WFeB (#62); r²SCAN; magnetization μ_0M (r2SCAN) 0.00 T